{"formula": "diyttrium triselenide", "sg": "Fddd, No. 70", "case": "Y interstitial", "xc": "r²SCAN+rVV10 with HSE06 band edges", "remark": "further charges may be stable", "unpaired electrons (charge +3)": 0.00, "unpaired electrons (charge +2)": 1}
{"formula": "Ta5Ge0.75Ga2.25", "sg": "I4/mcm, No. 140", "case": "statistically disordered mixed crystal", "xc": "r2SCAN meta-GGA", "energy of formation [eV/atom]": -0.35}
{"formula": "B5NaO9Pb", "sg": "P21/c, No. 14", "case": "Be substituting for B, site 4e at 0.33 0.11 0.73, in the growth that favours it most", "xc": "r²SCAN with HSE06 band edges", "formation energy with Fermi level in mid gap [eV]": 0.11}
{"formula": "HfO2", "sg": "Pca21", "case": "vacancy of Hf next to a vacancy of O", "xc": "r2SCAN meta-GGA", "remark": "the host may rearrange around v_Hf–v_O(+1); the host may rearrange around v_Hf–v_O(0)", "transition level above valence band (+1/0) [eV]": 0.65}
{"formula": "(102) CdTe2Zn surface", "sg": "I-42d, No. 122", "case": "Te-terminated, with Cd2Zn2Te2 beneath", "xc": "r²SCAN+rVV10", "tensile surface stress averaged over directions [N/m]": 0.3}
{"formula": "(10-1) Ni3O16P4Sn surface", "sg": "Pm, No. 6", "case": "terminated by a half layer of O, with NiO beneath, from the bulk band edges", "xc": "r2SCAN meta-GGA", "electron affinity [eV]": 6.95}
{"formula": "(0001) Mo9Se11 surface", "sg": "P63/m, No. 176", "case": "Se-terminated, with 3 Mo, 3 Se and Mo3Se3 beneath", "xc": "r2SCAN meta-GGA", "outer atoms move out from slab middle (Se) [Å]": -0.06}
{"formula": "β-AlGaO3", "case": "Mg substituting for Ga", "xc": "HSE06 hybrid DFT", "remark": "further charges may be stable", "zero phonon line (electron capture at charge 0) [eV]": 4.36, "relaxation energy (electron capture at charge 0) [eV]": 1.38, "mean phonon energy (electron capture at charge 0) [meV]": 69, "lower bound on the Huang Rhys factor (electron capture at charge 0)": 20.1, "classical barrier to nonradiative capture (electron capture at charge 0) [eV]": 1.61, "emission peak if radiative (electron capture at charge 0) [eV]": 2.98}
{"formula": "chalcopyrite cadmium germanium diphosphide", "case": "self-localized electron", "xc": "r2SCAN meta-GGA", "remark": "no self-trapped carrier was found", "trapping energy [eV]": 0.00}
{"formula": "(001) B6LiSi surface", "sg": "Cmce, No. 64", "case": "LiB2-terminated, with B beneath", "xc": "r2SCAN meta-GGA", "filled surface states above valence top [eV]": 0.79, "empty surface states below conduction bottom [eV]": 0.42, "tensile surface stress averaged over directions [N/m]": -2.8}
{"formula": "HoMo6Se8", "sg": "R-3", "case": "(10-11) surface, ending in half a plane of Ho over Se", "xc": "r2SCAN meta-GGA", "surface energy [J/m2]": 0.41}
{"formula": "(11-20) Ni12P7Y2 surface", "sg": "P-6, No. 174", "case": "Ni-terminated, with YP (out of Y2P), Ni, NiP and Ni2P beneath", "xc": "r2SCAN meta-GGA", "work function [eV]": 4.04}